Computed values

Compound	Space group	Method	Result
orthorhombic RbCu2Br2Cl	Cmcm, No. 63	r²SCAN+rVV10	absolute value of eQV_zz/h at the copper nucleus 15.3 MHz; highest Cu NQR frequency 8.40 MHz; EFG Vzz (Br) 19.7 ×10²¹ V/m²; (Vxx − Vyy)/Vzz at the Br site 0.74; absolute value of eQV_zz/h at the bromine nucleus 147 MHz; highest Br NQR frequency 79.8 MHz
rhombohedral NaIn2PuBr6	R3, No. 146	r²SCAN+rVV10	conduction-band effective mass 28.00 mₑ